Computed values

At the LC-ωPBE-D3(BJ)/SMD//B3LYP-D4 level, Ge–Sn bond oxidation in Ge(OH)₃-SnH₃ (GeSn cluster model) by aqueous H₂O₂ (extra explicit H2O: 3, etchant: 1 mol/L, path: alternative to lowest found, mechanism: multistep oxidation) (remark: this method missed its lab check) shows a Gibbs energy barrier at 25 °C (largest rise from the reactants or any minimum reached first) of 168.8 kJ/mol.
At the PBE0-D3(BJ)/SMD//B3LYP-D4 level, Si–Si scission by aqueous HF/H₃O⁺ in Si(SiH₃)F₂-SiH₃ (Si cluster model) (associative route in 1 M pre-associated etchant with 3 extra explicit solvent waters) (remark: this method missed its lab check) shows a Gibbs energy barrier at 25 °C (largest rise from the reactants or any minimum reached first) of 114.3 kJ/mol and a log10 of the Eyring rate per bond in s⁻¹ (25 °C, 1 mol/L of preassociated etchant) of -7.2.
According to DLPNO-CCSD(T)/CBS//B3LYP-D4 plus ωB97M-V/SMD solvation, the Si–H cleavage reaction of SiHF₂-H with HF₂⁻ in water (associative attack at 1 molar etchant, with 3 more water molecules included explicitly) (remark: this method missed its lab check) has a Gibbs energy barrier at 25 °C (largest rise from the reactants or any minimum reached first) of 47.4 kJ/mol and a log10 of the Eyring rate per bond in s⁻¹ (25 °C, 1 mol/L of etchant) of 4.5.
According to ωB97M-V/SMD//B3LYP-D4, the aqueous cleavage of the Si-O bond of SiF2-O in the ring SiF2O(SiH2O)4 (a cluster model of SiO2) by HF (3 additional explicit water molecules, 1 M etchant, associative pathway, not the lowest path found) (remark: this method missed its lab check) has a Gibbs energy barrier at 25 °C (largest rise from the reactants or any minimum reached first) of 42.2 kJ/mol.
At the ωB97M-V/SMD//B3LYP-D4 level, the breaking of the silicon-silicon bond in SiH₂(OH)-SiF₃ (a molecular model of silicon) by HF under aqueous conditions (associative attack at 1 molar etchant, with 3 more water molecules included explicitly) (remark: this method missed its lab check) shows a Gibbs energy barrier at 25 °C (largest rise from the reactants or any minimum reached first, even off the path) of 30.9 kJ/mol and a log10 of the Eyring rate per bond in s⁻¹ (25 °C, 1 mol/L of etchant) of 7.4.
According to r2SCAN-D4/SMD//B3LYP-D4, aqueous-phase Ge-O bond scission by HBr in the SiGe oxide model cluster Ge(OH)₃-OSiH₃ (associative route in 1 M pre-associated etchant with 3 extra explicit solvent waters) (remark: this method missed its lab check) has a Gibbs energy barrier at 25 °C (largest rise from the reactants or any minimum reached first) of 45.8 kJ/mol and a log10 of the Eyring rate per bond in s⁻¹ (25 °C, 1 mol/L of preassociated etchant) of 4.8.
According to ωB97M-V/SMD//B3LYP-D4, the aqueous cleavage of the In-N bond of In(OH)2(H2O)-NH2 (a cluster model of InN) by H3PO4 (3 further explicit waters, etchant at 1 mol/L, a path on which the metal first binds the new group) (remark: this method missed its lab check; the metal has fewer neighbors than in many solids, so may react far more easily than its film; the metal may hold too few waters; ωB97M-V's barriers on metals are below measured ones) has a Gibbs energy barrier at 25 °C (largest rise from the reactants or any minimum reached first) of 62.7 kJ/mol and a log10 of the Eyring rate per bond in s⁻¹ (25 °C, 1 mol/L of etchant) of 1.8.
According to ωB97M-V/C-PCM//B3LYP-D4, the aqueous oxidation of the Si-Ge bond of SiH2(GeH3)-GeH3 (a cluster model of SiGe) by peracetic acid with HF (3 more explicit waters, c(etchant) = 1 mol/L, etchant preassembled, oxidation in one step) (remark: this method missed its lab check; ωB97M-V's barriers for Ge and SiGe are far above those from measured etch rates) has a Gibbs energy barrier at 25 °C (largest rise from the reactants or any minimum reached first) of 129.3 kJ/mol and a log10 of the Eyring rate per bond in s⁻¹ (25 °C, 1 mol/L of preassociated etchant) of -9.9.
According to r2SCAN-D4/SMD//B3LYP-D4, the Si–Cl cleavage reaction of SiCl₃-Cl with OH⁻ in water (associative attack at 1 molar etchant, with 3 more water molecules included explicitly) (remark: this method missed its lab check) has a Gibbs energy barrier at 25 °C (largest rise from the reactants or any minimum reached first) of 51.9 kJ/mol and a log10 of the Eyring rate per bond in s⁻¹ (25 °C, 1 mol/L of etchant) of 3.7.
At the r2SCAN-D4/SMD//B3LYP-D4 level, the aqueous oxidation of the Si-Si bond of Si(AsH2)(SiH3)(OH)-SiH3 (a cluster model of silicon with arsenic) by H2O2 (with 3 extra water molecules treated explicitly, 1 mol L⁻¹ etchant, oxidation via a multistep mechanism) (remark: this method missed its lab check) shows a Gibbs energy barrier at 25 °C (largest rise from the reactants or any minimum reached first) of 65.2 kJ/mol and a log10 of the Eyring rate per bond in s⁻¹ (25 °C, 1 mol/L of etchant) of 1.4.
According to DLPNO-CCSD(T)/CBS//B3LYP-D4 plus ωB97M-V/SMD solvation, the aqueous cleavage of the Si-C bond of SiF3-CH2SiH3 (a cluster model of SiC or SiCO) by HF (3 further explicit waters, etchant at 1 mol/L, associative path) (remark: this method missed its lab check) has a Gibbs energy barrier at 25 °C (largest rise from the reactants or any minimum reached first) of 152.5 kJ/mol and a log10 of the Eyring rate per bond in s⁻¹ (25 °C, 1 mol/L of etchant) of -13.9.
According to r2SCAN-D4/SMD//B3LYP-D4, the hydrolysis of the Si–O bond of Si(OSiH₃)(CH₃)₂-OSiH₃ (a low-k organosilicate cluster model) in aqueous solution (associative mechanism in pure water, 3 extra explicit H2O, alternative to the lowest-energy path found) (remark: this method missed its lab check) has a Gibbs energy barrier at 25 °C (largest rise from the reactants or any minimum reached first) of 118.1 kJ/mol.
At the ωB97M-V/C-PCM//B3LYP-D4 level, the cleavage of the Si–O bond by aqueous OH⁻ in the Si(OH)₃-OSiF₃ cluster model of SiO₂ (associative attack at 1 molar etchant, with 3 more water molecules included explicitly) (remark: this method missed its lab check) shows a Gibbs energy barrier at 25 °C (largest rise from the reactants or any minimum reached first) of 46.6 kJ/mol and a log10 of the Eyring rate per bond in s⁻¹ (25 °C, 1 mol/L of etchant) of 4.6.
According to LC-ωPBE-D3(BJ)/SMD//B3LYP-D4, aqueous-phase Si–H hydrolysis of Si(OH)F₂-H by H2O (associative mechanism in pure water, 3 extra explicit H2O, alternative to the lowest-energy path found) (remark: this method missed its lab check) has a Gibbs energy barrier at 25 °C (largest rise from the reactants or any minimum reached first) of 76.1 kJ/mol.
According to LC-ωPBE-D3(BJ)/SMD//B3LYP-D4, the cleavage of the Si–C bond by aqueous OH⁻ in the Si(NH₂)₃-CH₂SiH₃ cluster model of SiCN (associative attack at 1 molar etchant, with 3 more water molecules included explicitly) (remark: this method missed its lab check) has a Gibbs energy barrier at 25 °C (largest rise from the reactants or any minimum reached first) of 120.1 kJ/mol and a log10 of the Eyring rate per bond in s⁻¹ (25 °C, 1 mol/L of etchant) of -8.2.
According to DLPNO-CCSD(T)/CBS//B3LYP-D4 plus ωB97M-V/SMD solvation, the breaking of the silicon-silicon bond in Si(OH)₃-SiH₃ (a molecular model of silicon) by HF under aqueous conditions (associative attack at 1 molar etchant, with 4 more water molecules included explicitly) (remark: this method missed its lab check) has a Gibbs energy barrier at 25 °C (largest rise from the reactants or any minimum reached first) of 76.7 kJ/mol and a log10 of the Eyring rate per bond in s⁻¹ (25 °C, 1 mol/L of etchant) of -0.6.
At the PBE0-D3(BJ)/SMD//B3LYP-D4 level, the reaction GeH(GeH₃)(OH)-GeH₃ + H2O (Ge-Ge cleavage, aqueous, Ge cluster model) (direct pathway with no adduct intermediate, in pure water, 3 extra water molecules treated explicitly) (remark: this method missed its lab check; ωB97M-V's barriers for Ge and SiGe are far above those from measured etch rates) shows a Gibbs energy barrier at 25 °C (largest rise from the reactants or any minimum reached first) of 141.6 kJ/mol and a log10 of the Eyring rate per bond in s⁻¹ (25 °C, in pure water) of -12.0.
At the ωB97M-V/SMD//B3LYP-D4 level, the aqueous cleavage of the Si-C bond of Si(OH)3-C(SiH3)3 (a cluster model of SiC or SiCO) by F⁻ (3 further explicit waters, etchant at 1 mol/L, an alternative to the lowest path found, associative path) (remark: this method missed its lab check) shows a Gibbs energy barrier at 25 °C (largest rise from the reactants or any minimum reached first) of 79.1 kJ/mol.
At the LC-ωPBE-D3(BJ)/SMD//B3LYP-D4 level, the aqueous reaction in which a water molecule, assisted by HF, cleaves the Si-F bond of Si(OH)₂F-F (associative attack at 1 molar etchant, with 3 more water molecules included explicitly) (remark: this method missed its lab check) shows a Gibbs energy barrier at 25 °C (largest rise from the reactants or any minimum reached first) of 56.0 kJ/mol and a log10 of the Eyring rate per bond in s⁻¹ (25 °C, 1 mol/L of etchant) of 3.0.
At the DLPNO-CCSD(T)/CBS//B3LYP-D4 plus ωB97M-V/SMD solvation level, the aqueous cleavage of the B-N bond of B(OH)2-NHBH2 (a cluster model of boron nitride) by HF with H3O⁺ (3 further explicit waters, etchant at 1 mol/L, its parts already together, an alternative to the lowest path found, associative path) (remark: this method missed its lab check) shows a Gibbs energy barrier at 25 °C (largest rise from the reactants or any minimum reached first) of 67.9 kJ/mol.
At the PBE0-D3(BJ)/SMD//B3LYP-D4 level, the aqueous cleavage of the Si-Si bond of Si(SiH3)(CH3)(OH)-SiH3 (a cluster model of silicon with carbon) by water (neat H₂O, 3 added explicit H₂O, direct route other than the lowest-lying one located, no intermediate adduct) (remark: this method missed its lab check) shows a Gibbs energy barrier at 25 °C (largest rise from the reactants or any minimum reached first) of 109.8 kJ/mol.
At the ωB97M-V/C-PCM//B3LYP-D4 level, the Ge–H oxidation reaction between GeH₃-H and H₂O₂ in water (concerted oxidation with 3 additional explicit waters, etchant concentration 1 mol L⁻¹) (remark: this method missed its lab check; B3LYP-D4 and ωB97M-V disagree, so the saddle may be misplaced; probably too high, as this functional overestimates saddles with a long O-O bond; ωB97M-V's barriers for Ge and SiGe are far above those from measured etch rates) shows a Gibbs energy barrier at 25 °C (largest rise from the reactants or any minimum reached first) of 176.2 kJ/mol and a log10 of the Eyring rate per bond in s⁻¹ (25 °C, 1 mol/L of etchant) of -18.1.
According to ωB97M-V/SMD//B3LYP-D4, the aqueous cleavage of the Ti-O bond of TiF3-OTi(OH)3 (a cluster model of TiO2) by H3PO4 (3 further explicit waters, etchant at 1 mol/L, a path on which the metal first binds the new group) (remark: this method missed its lab check; the metal has fewer neighbors than in many solids, so may react far more easily than its film; the metal may hold too few waters; ωB97M-V's barriers on metals are below measured ones; forms with a further bridge, which can be much lower, were left out) has a Gibbs energy barrier at 25 °C (largest rise from the reactants or any minimum reached first) of 37.3 kJ/mol and a log10 of the Eyring rate per bond in s⁻¹ (25 °C, 1 mol/L of etchant) of 6.3.
According to PBE0-D3(BJ)/SMD//B3LYP-D4, the aqueous cleavage of the Si-O bond of Si(OSi(OH)3)2F-OSi(OH)3 (a cluster model of SiO2) by HF with H3O⁺ (associative route in 1 M pre-associated etchant with 3 extra explicit solvent waters) (remark: this method missed its lab check) has a Gibbs energy barrier at 25 °C (largest rise from the reactants or any minimum reached first) of 67.8 kJ/mol and a log10 of the Eyring rate per bond in s⁻¹ (25 °C, 1 mol/L of preassociated etchant) of 0.9.